Simulation summary

amorphous SiOₓ with x = 1.5 (modelled as Si44O66), reaction Si-O + HCl → Si-Cl + H-O of one molecule with one Si-O bond, at one 1.63 Å bond picked for a low product, with the attacked Si bonded to 4 O, and the leaving O to 2 Si at an angle of 153° to the bond; rev-vdW-DF2 on r2SCAN+rVV10 geometries (remark: barely checked against measurements; the glass is a bond-switching model; probably about 0.2 eV too low, to judge by coupled cluster on molecules); TS energy (relative to the isolated molecule and bare glass): 1.13 eV; energy barrier relative to the most stable pre-reaction complex at the bond: 1.15 eV
a-SiOₓ (x = 1.75, Si<sub>40</sub>O<sub>70</sub> model), reaction Si-Si + NH3 → Si-NH2 + H-Si of one molecule with one Si-Si bond, one 2.3 Å bond taken for a low-energy product, attacked Si (3 O and 1 Si neighbours) and leaving Si (3 O and 1 Si neighbours at 110°, 110° and 111° to the bond); PBE0-D3(BJ) on r2SCAN+rVV10 geometries (remark: barely checked against measurements; the glass is a bond-switching model; other bonds change too; probably about 0.2 eV too low, to judge by coupled cluster on molecules); TS energy (relative to the isolated molecule and bare glass): 2.34 eV; energy barrier relative to the most stable pre-reaction complex at the bond: 2.43 eV
amorphous Si4O5N2, reaction Si-O + HBr → Si-Br + H-O of one molecule with one Si-O bond, lowest found in a search over such bonds; r2SCAN+rVV10 (remark: barely checked against measurements; a learned potential made the glass; probably about 0.2 eV too low, to judge by coupled cluster on molecules); TS energy (relative to the isolated molecule and bare glass): -0.08 eV
Ge(111) with a full layer of H, one on each top Ge atom, etch step I(g) → I (on its neighbour Ge), with the surface's Ge-Ge parted (the first reaction of I• near the Ge-Ge back bond of (*Ge)GeI3; once the site has reacted with 2 HI), cell area 1.25 nm²; RPBE//r2SCAN+rVV10 (remark: r2SCAN+rVV10 missed its lab check on barriers; a barrierless path may exist; another bond may react more easily; its electronic state is in doubt; semilocal DFT tends to lower or remove radicals' barriers; without the halogen atom's spin-orbit coupling); transition-state energy relative to the separated reactants: -0.09 eV
SiOCN glass (H atomic fraction 11%, model stoichiometry Si<sub>40</sub>O<sub>40</sub>N<sub>18</sub>C<sub>10</sub>H<sub>14</sub>), reaction Si-C + HBr → Si-Br + H-C of one molecule with one Si-C bond, site-averaged over 3 representative bonds; r2SCAN+rVV10 (remark: barely checked against measurements; the glass is a bond-switching model; probably about 0.2 eV too low, to judge by coupled cluster on molecules; many such bonds gave no path; at some sites a higher saddle may lie on the way); TS energy (relative to the isolated molecule and bare glass): 1.83 eV; energy barrier relative to the most stable pre-reaction complex at the bond: 2.41 eV
As<sub>2</sub>Se<sub>3</sub> glass, reaction As-Se + NH3 → As-NH2 + H-Se of one molecule with one As-Se bond, lowest among the bonds of this kind examined; r2SCAN+rVV10 (remark: barely checked against measurements; a learned potential made the glass; probably about 0.2 eV too low, to judge by coupled cluster on molecules); TS energy (relative to the isolated molecule and bare glass): 0.69 eV
β-Si<sub>3</sub>N<sub>4</sub>(0001) with NH<sub>2</sub> and NH coverages of 6.0 and 6.0 nm⁻², etch step (*N)2(*NH)Si(CH3) + HCl(g) → (*N)2(*NH)SiCl + CH4(g) (HCl replacing CH3), in-plane cell area of 1.50 nm²; HSE06-D3(BJ)//r2SCAN+rVV10 (remark: r2SCAN+rVV10 missed its lab check on barriers; a higher saddle may lie on the way; the saddle may be that of another motion); transition-state energy relative to the separated reactants: 1.02 eV; activation energy of the reverse reaction starting from the adsorbed products: 2.44 eV
hydroxylated monoclinic HfO<sub>2</sub>(-111) with 2.3 singly coordinated (terminal) OH, 2.3 bridging OH and 2.3 H<sub>2</sub>O per nm², reaction O-H* + InMe3 → O-InMe2* + CH4 (first ligand exchange), surface supercell of 1.31 nm²; ωB97M-V//r2SCAN+rVV10 (remark: r2SCAN+rVV10 missed its lab check on barriers); transition-state energy relative to the separated reactants: -0.36 eV; reverse reaction barrier relative to the adsorbed product state: 2.09 eV
La<sub>2</sub>Si<sub>2</sub>O<sub>7</sub> glass, reaction Si-O + HBr → Si-Br + H-O of one molecule with one Si-O bond, for one 1.66 Å Si–O bond chosen for its low-energy transition state, attacked Si coordinated by 4 O, leaving O by 2 Si, Si–O–Si angle 123°; r2SCAN on r2SCAN+rVV10 geometries (remark: barely checked against measurements; a learned potential made the glass; other bonds change too; probably about 0.2 eV too low, to judge by coupled cluster on molecules; the search is unsure in glasses with a metal; the highest of 2 saddles); TS energy (relative to the isolated molecule and bare glass): 1.67 eV
hydroxylated (010) surface of β-Ga<sub>2</sub>O<sub>3</sub> with terminal and bridging OH densities of 5.8 and 5.8 nm⁻², respectively, reaction O-GaEt2* + O3 → O-GaEt(CH2CH2-OOOH)* (oxidant's insertion; following O-H* + GaEt3 → O-GaEt2* + C2H6; the grafted Ga is bonded to one O and one OH of the surface), surface supercell of 1.37 nm²; RPBE//r2SCAN+rVV10 (remark: not checked against measurements; a higher saddle may lie on the way; a lower path may exist; one determinant describes ozone poorly); transition-state energy relative to the separated reactants: 0.45 eV; reverse reaction barrier: 1.66 eV
a-SiC:H with 42 at.% H (modeled as Si<sub>40</sub>C<sub>44</sub>H<sub>60</sub>), reaction Si-Si + H2S → Si-SH + H-Si of one molecule with one Si-Si bond, one scissile bond of 2.4 Å chosen for a low-energy transition state, 3 C and 1 Si around the attacked Si, 3 C and 1 Si around the leaving Si at 96°, 101° and 118° to the scissile bond; r2SCAN+rVV10 (remark: barely checked against measurements; the glass is a bond-switching model; other bonds change too; probably about 0.2 eV too low, to judge by coupled cluster on molecules); TS energy (relative to the isolated molecule and bare glass): 0.89 eV; energy barrier relative to the most stable pre-reaction complex at the bond: 1.18 eV
amorphous La2Hf2O7, reaction La-O + H2O → La-OH + H-O of one molecule with one La-O bond, at one 2.5 Å bond picked for a low product, with the attacked La bonded to 7 O, and the leaving O to 2 Hf and 1 La at angles of 105° and 108° to the bond; r2SCAN on r2SCAN+rVV10 geometries (remark: barely checked against measurements; a learned potential made the glass; other bonds change too; probably about 0.2 eV too low, to judge by coupled cluster on molecules; the search is unsure in glasses with a metal; the attacked bond doesn't fully break; the energy may include a settling of the glass); TS energy (relative to the isolated molecule and bare glass): 0.08 eV
Nb<sub>2</sub>O<sub>5</sub> glass, reaction Nb-O + CH3OH → Nb-OCH3 + H-O of one molecule with one Nb-O bond, at a typical 2.15 Å bond making Nb–O–Nb angles of 118° and 131°, target Nb bonded to 6 O, leaving O to 3 Nb; PBE0-D3(BJ) on r2SCAN+rVV10 geometries (remark: barely checked against measurements; a learned potential made the glass; other bonds change too; probably about 0.2 eV too low, to judge by coupled cluster on molecules; the search is unsure in glasses with a metal; the attacked bond doesn't fully break); TS energy (relative to the isolated molecule and bare glass): 1.81 eV
WS<sub>2</sub> monolayer, etch step O3(g) → O (on 1 S) + O2 (near the surface, with no covalent bond to it) (O3 breaking its O-O bond), cell area 1.39 nm²; HSE06-D3(BJ)//r2SCAN+rVV10 (remark: not checked against measurements; a spin crossing wasn't calculated); transition-state energy relative to the separated reactants: 0.79 eV
clean Si(111)-2×2 adatom surface, reaction PH2C(CH3)3(g) → PHC(CH3)3* + H* (dissociative adsorption; PHC(CH3)3 goes to the Si rest atom and H to the Si adatom) at an adatom and the nearest rest atom (bare Si and bare Si), surface supercell of 1.54 nm²; r2SCAN+rVV10 (remark: this method missed its lab check on barriers; the path was followed in a higher electronic state); transition-state energy relative to the separated reactants: -0.89 eV; reverse reaction barrier: 1.20 eV
Si<sub>2</sub>N<sub>2</sub>O glass, reaction Si-O + CH3OH → Si-OCH3 + H-O of one molecule with one Si-O bond, single site chosen for a low-energy transition state: bond length 1.63 Å, Si under attack with 3 O and 1 N neighbors, departing O with 2 Si neighbors and a bond angle of 122°; rev-vdW-DF2 on r2SCAN+rVV10 geometries (remark: barely checked against measurements; a learned potential made the glass; probably about 0.2 eV too low, to judge by coupled cluster on molecules; the attacked bond doesn't fully break); TS energy (relative to the isolated molecule and bare glass): 0.05 eV; energy barrier relative to the most stable pre-reaction complex at the bond: 0.56 eV